Computed values

Within GGA-PBEsol, the band of the antisymmetric C-H stretch of CH3 bonded to Si (6 modes per cell) at the reacting site before the step O-SiMe3* + AlCl3 → O-AlCl2* + SiMe3Cl (earlier: SiMe3(NMe2) binds at O-H and loses NMe2 as HNMe2) on (101)-oriented alpha-cristobalite SiO2 with 4.9 Q3 Si-OH surface sites per nm² (1.6 nm² cell) (remark: such values missed their lab check in r2SCAN+rVV10) is found to have an intensity-weighted mean harmonic frequency of 3036 cm⁻¹.